Simulation summary

Crystal; Symmetry; Functional; Remark; Mixing enthalpy with respect to Fm3̄m HfPd₂Sn and Fm3̄m HfNi₂Sn [meV per atom]
Hf₄NiPd₇Sn₄; No. 215; PET-OMat-S (machine-learned potential); doubtful: the cell and its end members may not have kept one structure; 8.192